Computed values

crystal  symmetry  system  theory  remark  result
orthorhombic Fe2GeO5(001) slab  Cmcm  9.4-Å-thick slab  hybrid DFT (HSE06)  -  highest spin moment of any atom 4.103 μ_B
triclinic ZnMnSiO5  P-1  -  r2SCAN+rVV10  not the ground state  highest spin moment of any atom 2.641 μ_B
YCoF5  C2/c  -  SOGGA  -  highest spin moment of any atom 2.690 μ_B
triclinic Y6CoBr10(001) slab  P-1  8.4-Å-thick slab  DFT (r2SCAN)  -  highest spin moment of any atom 0.320 μ_B
trigonal BaFeO6I  P312  -  r2SCAN+rVV10  not the ground state  highest spin moment of any atom 4.050 μ_B
KNaGdTaO5  P4/nmm  -  hybrid DFT (HSE06)  -  highest spin moment of any atom 6.955 μ_B
tetragonal PuOF(100) slab  P4/nmm  3.9-Å-thick slab  DFT-PBEsol  -  highest spin moment of any atom 4.110 μ_B
tavorite LiPVO4F  -  -  DFT-PBEsol  doubtful: differences from other cells or methods may come from unequal k-meshes, smearings or other settings  highest spin moment of any atom 1.644 μ_B
hexagonal NbMnAs  P-62m  neutral Mn on the As site (Mn_As) (next to 3 Mn and 6 Nb), 27-atom supercell  r2SCAN+rVV10  not the ground state; doubtful  highest spin moment of any atom 3.429 μ_B
hexagonal Ti2PtCuAl2  P-6m2  Mn on the Ti site (Mn_Ti), 1 out of 16  DFT (r2SCAN)  -  highest spin moment of any atom 3.888 μ_B
monoclinic K2SrThSe4  P2/m  As on the Se site (As_Se) (next to 3 K, 2 Sr and 1 Th), 1 out of 16  DFT (r2SCAN)  doubtful  highest spin moment of any atom 0.571 μ_B
monoclinic FeBi2F8(001) slab  C2/m  8.8-Å-thick slab  DFT-PBEsol  -  highest spin moment of any atom 3.477 μ_B
tetragonal SrCuCl4  I4/mcm  -  DFT (r2SCAN)  -  highest spin moment of any atom 0.553 μ_B; 50th-percentile optical transition energy 8.923 eV
tetragonal Sr6Hf6HO17  I422  -  DFT (LDA)  doubtful  highest spin moment of any atom 0.051 μ_B
SrLaVO4  Cmcm  -  hybrid DFT (HSE06)  -  highest spin moment of any atom 1.566 μ_B
Co2Ge3O8  C2/m  -  hybrid DFT (HSE06)  -  highest spin moment of any atom 2.659 μ_B
double perovskite Sr2CuWO6(100) slab  -  8.0-Å-thick slab  hybrid DFT (HSE06)  -  highest spin moment of any atom 0.737 μ_B
MoBiF6  R-3  (10-10) surface, 4.9 Å film  HISS  -  highest spin moment of any atom 2.001 μ_B
VMnAl2  -  (110) film, about 12 Å thick  DFT (r2SCAN)  doubtful  highest spin moment of any atom 3.364 μ_B
BaAgVTe3  P21/m  (100) surface, 7.8 Å film  hybrid DFT (HSE06)  -  highest spin moment of any atom 2.264 μ_B
Mn2CuAs2O8  P-1  (001) surface, 12.3 Å film  HSE12  -  highest spin moment of any atom 4.376 μ_B
trigonal LiMnIrO6(11-20) slab  P312  7.5-Å-thick slab  DFT (r2SCAN)  doubtful  highest spin moment of any atom 2.541 μ_B
elpasolite K2NaCrF6  -  -  PBEsol+U  -  highest spin moment of any atom 2.784 μ_B
HCuOF  P21/c  -  r2SCAN+D4  -  highest spin moment of any atom 0.719 μ_B